DFT results

KNa2TlBrCl3 [Pm], under biaxial strain of +1.5% in the (001) plane
functional: hybrid DFT (HSE06)
theoretical bandgap: 4.58 eV

AgIn2AlF6 [Fm-3m]
functional: HLE16
theoretical bandgap: 4.37 eV

Lu2CS [P63/mmc], on the lattice of Sc2CS
functional: DFT (r2SCAN)
remark: doubtful
room-temperature resistivity: 46.4 μΩ cm

hexagonal palladium monotelluride, +2.4% [1-100] uniaxial strain, lateral dimensions fixed
functional: PET-OMat-S (machine-learned potential)
remark: without LO-TO splitting
highest phonon wavenumber at q = 0 (without LO–TO splitting): 167 cm^-1

WPtS3Se [P3m1]
functional: DFT (LDA)
remark: doubtful: it includes the strain energy of another functional's geometry
formation energy from the elements: -0.48 eV atom⁻¹

CaCdCu4O6 [Pmm2]
functional: BEEF-vdW
near-Fermi-level density of states (DOS, window half-width ≈ 0.4 eV): 0.323 states/eV per atom
formation energy referenced to the Pmmn phases of CaCu2O3 and CdCu2O3: 1.675 meV/atom

In3Al4P4As3 [R3m], pressurized to 4 GPa
functional: DFT (r2SCAN)
remark: without LO-TO splitting
highest phonon wavenumber at q = 0 (without LO–TO splitting): 477 cm^-1

Ga4As2BiP [I-4], under biaxial strain of +0.8% in the (110) plane
functional: DFT (r2SCAN)
remark: without LO-TO splitting
highest phonon wavenumber at q = 0 (without LO–TO splitting): 325 cm^-1

SrMgRh2Ge2 [P-3m1]
functional: DFT-PBEsol
average volume per atom: 19.0 Å³ per atom

RbLaIn2Cl6 [R3], under biaxial strain of +1.6% in the (10-10) plane
functional: DFT-PBEsol
lowest ω_opt(Γ) (< 0 if imaginary): 41.52 cm^-1
ε∞ (isotropic average): 3.288
mean long-wavelength refractive index: 1.813

BaLi2AlS4 [I222]
functional: DFT-PBEsol
ΘD (elastic): 244.4 K

LaAsO3 [R3m]
functional: r2SCANh
theoretical lowest direct band-gap energy E_dir: 5.376 eV

TiSi2C3 [Pmm2]
functional: DFT-PBEsol
formation energy from the elements: -0.10 eV atom⁻¹

Sc2AlN3 [P-3m1], under biaxial strain of -0.5% in the (0001) plane
functional: MACE-MPA-0 (machine-learned potential)
average volume per atom: 10.4 Å³ per atom

InGaMo2O8 [P-3m1]
functional: DFT-PBEsol
remark: doubtful
directional harmonic mean hole mass ⟨1/mh*⟩⁻¹: 1.940 mₑ

A15 V3Ni
functional: DFT (r2SCAN)
a-axis length: 4.641 Å
theoretical density: 7.027 g/cm^3
average nearest-neighbour interatomic distance: 2.389 Å
measured: a = 4.71 Å (A15)

In3GaAsPSb2 [Cm], under biaxial strain of -0.5% in the (001) plane
functional: DFT (r2SCAN)
lowest ω_opt(Γ) (< 0 if imaginary): 38.06 cm^-1

MoTaS2Se2 [P-6m2]
functional: PET-OMat-S (machine-learned potential)
remark: doubtful: it includes the strain energy of another functional's geometry
formation energy from the elements: -0.86 eV atom⁻¹

KRbHgTe [F-43m]
functional: hybrid DFT (HSE06)
average volume per atom: 39.1 Å³ per atom

In3GaAlP5 [Cm]
functional: hybrid DFT (HSE06)
theoretical lowest direct band-gap energy E_dir: 1.977 eV

MgSbSe2I [C2/m], +0.8% uniaxial strain along [100]
functional: DFT (r2SCAN)
lowest ω_opt(Γ) (< 0 if imaginary): 38.30 cm^-1
ε∞ (isotropic average): 7.687
mean long-wavelength refractive index: 2.772

MgCu2SiSeTe3 [Cm], under biaxial strain of +1.5% in the (001) plane
functional: HISS
remark: without LO-TO splitting
highest phonon wavenumber at q = 0 (without LO–TO splitting): 396 cm^-1

B2 RhAl [Pm-3m], +1% biaxial strain in the (111) plane
functional: PET-OMat-S (machine-learned potential)
energy relative to the unstrained structure: 3.069 meV/atom
half-trace of the in-plane stress tensor (compression negative): 3.568 GPa

Sr5Mg [R32]
functional: DFT-PBEsol
intraband plasma frequency ωp (isotropic average): 1.533 eV
Drude ħω_p (ab-plane component): 1.315 eV
ωp ∥ c: 1.895 eV
bulk resistivity × MFP, directional mean: 42.60 10⁻¹⁶ Ω m²
basal-plane ρλ: 58.91 10⁻¹⁶ Ω m²
product of resistivity and electron mean free path along the c direction: 27.42 10⁻¹⁶ Ω m²

CuAsSe [P-3m1]
functional: DFT (LDA)
formation energy from the elements: -0.05 eV atom⁻¹

ZrRuNiIn [F-43m]
functional: BEEF-vdW
remark: without LO-TO splitting
highest phonon wavenumber at q = 0 (without LO–TO splitting): 187 cm^-1

moganite (silica) [C2/c]
functional: DFT (r2SCAN)
lowest ω_opt(Γ) (< 0 if imaginary): 62.75 cm^-1
ε∞ (isotropic average): 2.374
mean long-wavelength refractive index: 1.541
measured: SiO2 (amorphous): electronic permittivity 2.13; SiO2 (quartz, P3121): refractive index 1.553 (at 589.3 nm, 293 K)

lithium niobate-type magnesium titanate
functional: HISS
electron effective mass: 1.60 mₑ

InBN2 [P-4m2], +1.5% [001] uniaxial strain
functional: MS2
average volume per atom: 10.0 Å³ per atom

Pb2ZnO2Cl2 [C2/m]
functional: rVV10
theoretical lowest direct band-gap energy E_dir: 2.518 eV

K2LiYI6 [R3]
functional: DFT (r2SCAN)
static dielectric constant ε0: 11.1

NbRu3 [Pm-3m], keeping the NbNi3 lattice
functional: MACE-MPA-0 (machine-learned potential)
remark: without LO-TO splitting
highest phonon wavenumber at q = 0 (without LO–TO splitting): 284 cm^-1